Crystal  Space group  Case  Theory  Remark  Result  measured
HfTa3Si8  Amm2  -  DFT-r2SCAN  -  density of states within about 0.4 eV of the Fermi energy 0.376 states/eV per atom  -
RuCo3Si8  R-3m  at 7.5 GPa  DFT-PBEsol  -  density of states within about 0.4 eV of the Fermi energy 0.340 states/eV per atom  -
PbSnCl6  Pmma  -  DFT-r2SCAN  doubtful  density of states within about 0.4 eV of the Fermi energy 0.584 states/eV per atom  -
chromium vanadate  Pmn21  -  AM05  -  density of states within about 0.4 eV of the Fermi energy 0.476 states/eV per atom; largest single-site spin moment (m_max) 2.098 μB  CrVO4 (Cmcm): ordered moment = 2.1 μB (for Cr, 4.2 K)
PbSe  Pm-3m  -  DFT (LDA)  doubtful  density of states within about 0.4 eV of the Fermi energy 0.414 states/eV per atom  -
AgSe  Cccm  -  SCAN  -  density of states within about 0.4 eV of the Fermi energy 0.359 states/eV per atom  -
TiVO4  P21/c  -0.5% biaxial strain in the (001) plane  DFT (LDA)  -  density of states within about 0.4 eV of the Fermi energy 0.435 states/eV per atom; spin polarisation near the Fermi level 86.65 %; largest single-site spin moment (m_max) 1.035 μB  -
Mg6CdFeO8  P4/mmm  -  DFT-PBE  doubtful  density of states within about 0.4 eV of the Fermi energy 0.179 states/eV per atom; spin polarisation near the Fermi level -91.07 %  -
germanium  I4/mmm  started as Immm  DFT-PBE  -  density of states within about 0.4 eV of the Fermi energy 0.453 states/eV per atom  -
SnGe4Pb  C2  -  r2SCAN+rVV10  -  density of states within about 0.4 eV of the Fermi energy 0.256 states/eV per atom  -
V6CN5  P2/m  -  DFT-r2SCAN  -  density of states within about 0.4 eV of the Fermi energy 0.756 states/eV per atom  -
Pd2Ni6GeSi3  Pm  -  AM05  doubtful: the average over energy may be far from the value at the Fermi level itself, and can even change the other way  density of states within about 0.4 eV of the Fermi energy 0.373 states/eV per atom  -